{"compound": "gaseous AsCl2(NiPr2)", "system": "name: dichloro(diisopropylamino)arsine", "method": "G0W0@ωB97X-D3(BJ)//ωB97X-D3(BJ)", "ionisation energy of occupied level 13, counted from the highest, degenerate levels grouped [eV]": 14.2, "ionisation energy of occupied level 14, counted from the highest, degenerate levels grouped [eV]": 14.5, "ionisation energy of occupied level 15, counted from the highest, degenerate levels grouped [eV]": 14.9, "ionisation energy of occupied level 16, counted from the highest, degenerate levels grouped [eV]": 15.3, "ionisation energy of occupied level 17, counted from the highest, degenerate levels grouped [eV]": 15.9, "ionisation energy of occupied level 18, counted from the highest, degenerate levels grouped [eV]": 16.8}
{"compound": "gaseous V(vinyl)Cl3", "system": "name: trichloro(vinyl)vanadium", "method": "G0W0@ωB97X-D3(BJ)//ωB97X-D3(BJ)", "remark": "not checked against measurements", "ionisation energy of occupied level 13, counted from the highest, degenerate levels grouped [eV]": 15.0, "ionisation energy of occupied level 14, counted from the highest, degenerate levels grouped [eV]": 16.4, "ionisation energy of occupied level 15, counted from the highest, degenerate levels grouped [eV]": 19.5, "ionisation energy of occupied level 16, counted from the highest, degenerate levels grouped [eV]": 24.8, "ionisation energy of occupied level 17, counted from the highest, degenerate levels grouped [eV]": 24.9}